junction between InP and Al$_{0.5}$In$_{0.5}$P grown on In$_{0.75}$Al$_{0.25}$P(001) | HSE06 + spin-orbit coupling | CBM of Al0.5In0.5P relative to InP: 0.316 eV | VBM of InP relative to Al0.5In0.5P: 0.268 eV | calculated bandgap of InP: 1.41 eV | calculated bandgap of Al0.5In0.5P: 1.99 eV
Ag(001) on YTaO4(010) (M′-fergusonite structure) | r2SCAN+rVV10 (remark: this method failed a lab check: a work of adhesion's change between two substrates) | work of separation (WoS): 0.550 J m-2 | W$_{adh}$ (upper limit 2 × metal surface energy): 0.553 J m-2 | Young–Dupré contact angle: 125 °
SiO$_2$ (01$\bar{1}$1) (P3$_2$21) covered by CdSnP$_2$ (110) (I$\bar{4}$2d) | r2SCAN+rVV10 | work of interfacial separation: 0.551 J m-2 | smallest cross-interface atomic separation: 1.65 Å | interface dipole (ID): 0.0324 eV
Y$_3$TaO$_7$ (010) (C222$_1$)/Cu$_2$ZnSnS$_4$ (001) (I$\bar{4}$) | r2SCAN+rVV10 with HSE06 band edges | VBM of Y$_3$TaO$_7$ relative to Cu$_2$ZnSnS$_4$: -2.92 eV | CBM of Y$_3$TaO$_7$ relative to Cu$_2$ZnSnS$_4$: 0.812 eV
BiNbO$_4$ (010) (Pnna)/Ba$_3$SiO$_5$ (110) (I4/mcm) | r2SCAN+rVV10 with HSE06 band edges | VBM of BiNbO$_4$ relative to Ba$_3$SiO$_5$: -1.11 eV | CBM of BiNbO$_4$ relative to Ba$_3$SiO$_5$: -1.91 eV
CaO (100) (Fm$\bar{3}$m)/InSe (0001) (P6$_3$/mmc) | r2SCAN+rVV10 with HSE06 band edges | VBM of CaO relative to InSe: 0.126 eV | CBM of CaO relative to InSe: 4.32 eV
InSb (100) (F$\bar{4}$3m) covered by MoO$_2$ (010) (P2$_1$/c) | r2SCAN+rVV10 | smallest cross-interface atomic separation: 2.13 Å | interface dipole (ID): 1.72 eV
As$_2$O$_5$ (110) (P2$_1$2$_1$2$_1$) with a WC (11$\bar{2}$0) (P$\bar{6}$m2) overlayer, coincidence cell 4 | r2SCAN+rVV10 with HSE06 band edges (remark: this method failed a lab check: a barrier's change between two metals on one substrate) | electron injection barrier: 0.140 eV | hole injection barrier: 3.65 eV
PtS$_2$/WTeSe vdW heterojunction | r2SCAN+rVV10 | E$_b$: 16.1 meV/Å^2 | interface spacing: 3.40 Å | interfacial dipole shift: 0.0606 eV
La$_2$Zr$_2$O$_7$ (110) (Fd$\bar{3}$m) covered by K$_3$OI (110) (Pm$\bar{3}$m) | r2SCAN+rVV10 | work of interfacial separation: 0.876 J m-2 | smallest cross-interface atomic separation: 2.10 Å | interface dipole (ID): -1.46 eV
CuGaSe$_2$ (110) (I$\bar{4}$2d) covered by LaAsTe (100) (Pnma) | r2SCAN+rVV10 | work of interfacial separation: 0.666 J m-2 | smallest cross-interface atomic separation: 2.43 Å | interface dipole (ID): -1.93 eV
BAs (110) (F$\bar{4}$3m) covered by Cr$_2$AlC (0001) (P6$_3$/mmc) | r2SCAN+rVV10 (remark: this method failed a lab check: work of separation) | work of interfacial separation: 3.48 J m-2